Simulation summary

## rutile-type PdF₂, Pnnm before geometry optimization
PBEsol+DMFT results
largest screened d-shell local moment in the paramagnetic phase: 1.854 Bohr magnetons
instantaneous d-shell moment (maximum over sites): 1.894 Bohr magnetons

## Mn-Co-Pt-Ni compound Mn₃Co₂PtNi₂ (Fmm2), (001)-plane biaxial strain: +2.4%
PBEsol+DMFT results
largest screened d-shell local moment in the paramagnetic phase: 3.255 Bohr magnetons
instantaneous d-shell moment (maximum over sites): 3.482 Bohr magnetons

## Ti-Ni compound Ti₃Ni (Pm3̄n)
PBEsol+DMFT results
largest screened d-shell local moment in the paramagnetic phase: 0.212 Bohr magnetons
instantaneous d-shell moment (maximum over sites): 1.660 Bohr magnetons
quasiparticle mass enhancement: 1.239

## Rh-Co compound Rh₃Co (Pm3̄m), uniaxial [110] strain of -1.5%
PBEsol+DMFT results
largest screened d-shell local moment in the paramagnetic phase: 0.799 Bohr magnetons
instantaneous d-shell moment (maximum over sites): 1.680 Bohr magnetons
quasiparticle mass enhancement: 1.591

## Mn3PbGe2 (P6/mmm)
PBEsol+DMFT results
largest screened d-shell local moment in the paramagnetic phase: 1.962 Bohr magnetons
instantaneous d-shell moment (maximum over sites): 2.615 Bohr magnetons

## vanadium chromium antimonide (V₃Cr₃Sb₂) (R32), keeping the V₃Mo₃Sb₂ lattice
PBEsol+DMFT results
largest screened d-shell local moment in the paramagnetic phase: 0.764 Bohr magnetons
instantaneous d-shell moment (maximum over sites): 2.301 Bohr magnetons
quasiparticle mass enhancement: 1.658

## magnesium vanadium bromide (MgVBr₆) (R3̄)
PBEsol+DMFT results
largest screened d-shell local moment in the paramagnetic phase: 1.194 Bohr magnetons
instantaneous d-shell moment (maximum over sites): 1.880 Bohr magnetons
quasiparticle mass enhancement: 2.324

## strontium molybdenum selenide (Sr₃Mo₂Se₇) (I4/mmm)
PBEsol+DMFT results
largest screened d-shell local moment in the paramagnetic phase: 1.321 Bohr magnetons
instantaneous d-shell moment (maximum over sites): 2.163 Bohr magnetons
quasiparticle mass enhancement: 2.043

## RuSr₂BaSb₂O₆ (P3m1), +3% (0001) biaxial strain, out-of-plane dimension fixed
PBEsol+DMFT results
largest screened d-shell local moment in the paramagnetic phase: 0.047 Bohr magnetons
instantaneous d-shell moment (maximum over sites): 0.991 Bohr magnetons
quasiparticle mass enhancement: 1.036

## TiCr2Pd9 (P4/mmm)
PBEsol+DMFT results
largest screened d-shell local moment in the paramagnetic phase: 4.221 Bohr magnetons
instantaneous d-shell moment (maximum over sites): 4.329 Bohr magnetons

## Mn2Pd4InBi (R-3m)
PBEsol+DMFT results
largest screened d-shell local moment in the paramagnetic phase: 4.031 Bohr magnetons
instantaneous d-shell moment (maximum over sites): 4.102 Bohr magnetons

## SrCu3O4 (Cmmm)
PBEsol+DMFT results
largest screened d-shell local moment in the paramagnetic phase: 0.468 Bohr magnetons
instantaneous d-shell moment (maximum over sites): 0.910 Bohr magnetons
quasiparticle mass enhancement: 3.399

## titanium cobalt silicide (Ti₂CoSi₂) (P4/mbm)
PBEsol+DMFT results
largest screened d-shell local moment in the paramagnetic phase: 0.132 Bohr magnetons
instantaneous d-shell moment (maximum over sites): 1.631 Bohr magnetons
quasiparticle mass enhancement: 1.251

## scandium titanium zinc nitride (Sc₂TiZnN) (P4/mmm), uniaxially strained by -4.5% along [001], zero transverse strain
PBEsol+DMFT results
largest screened d-shell local moment in the paramagnetic phase: 0.234 Bohr magnetons
instantaneous d-shell moment (maximum over sites): 1.606 Bohr magnetons
quasiparticle mass enhancement: 1.147

## inverse Heusler CoFe₂Si (F4̄3m), (001)-plane biaxial strain: +2%
PBEsol+DMFT results
largest screened d-shell local moment in the paramagnetic phase: 2.396 Bohr magnetons
instantaneous d-shell moment (maximum over sites): 2.644 Bohr magnetons

## V4CrCo3 (P4/mmm), -1% biaxial strain in the (001) plane
PBEsol+DMFT results
largest screened d-shell local moment in the paramagnetic phase: 0.789 Bohr magnetons
instantaneous d-shell moment (maximum over sites): 1.957 Bohr magnetons
quasiparticle mass enhancement: 1.884

## Ni5PbSi (P4/mmm), on the lattice of Ni5GeSi
PBEsol+DMFT results
largest screened d-shell local moment in the paramagnetic phase: 0.027 Bohr magnetons
instantaneous d-shell moment (maximum over sites): 0.946 Bohr magnetons
quasiparticle mass enhancement: 1.245

## Mn-Cu-Co-Al compound MnCuCoAl (F4̄3m)
PBEsol+DMFT results
largest screened d-shell local moment in the paramagnetic phase: 3.341 Bohr magnetons
instantaneous d-shell moment (maximum over sites): 3.530 Bohr magnetons

## Cr-Ni compound Cr₃Ni₅ (Cmmm)
PBEsol+DMFT results
largest screened d-shell local moment in the paramagnetic phase: 1.389 Bohr magnetons
instantaneous d-shell moment (maximum over sites): 2.454 Bohr magnetons
quasiparticle mass enhancement: 2.159

## Mo2FeB2 (P4/mbm), +2.4% biaxial strain in the (110) plane, other dimensions held
PBEsol+DMFT results
largest screened d-shell local moment in the paramagnetic phase: 1.736 Bohr magnetons
instantaneous d-shell moment (maximum over sites): 2.280 Bohr magnetons

## Sr-Mn-Bi compound SrMnBi₂ (I4̄m2), at a pressure of 1.5 GPa
PBEsol+DMFT results
largest screened d-shell local moment in the paramagnetic phase: 4.631 Bohr magnetons
instantaneous d-shell moment (maximum over sites): 4.675 Bohr magnetons

## SrRuFeO6 (P-31m)
PBEsol+DMFT results
remark: not the ground state
largest screened d-shell local moment in the paramagnetic phase: 2.906 Bohr magnetons
instantaneous d-shell moment (maximum over sites): 3.166 Bohr magnetons

## beryllium iron silicide (BeFe₂Si) (Fm3̄m)
PBEsol+DMFT results
largest screened d-shell local moment in the paramagnetic phase: 0.361 Bohr magnetons
instantaneous d-shell moment (maximum over sites): 1.637 Bohr magnetons
quasiparticle mass enhancement: 1.496

## Ni-Ag-Sn compound Ni₂AgSn₄ (R3̄m)
PBEsol+DMFT results
largest screened d-shell local moment in the paramagnetic phase: 0.042 Bohr magnetons
instantaneous d-shell moment (maximum over sites): 0.950 Bohr magnetons
quasiparticle mass enhancement: 1.109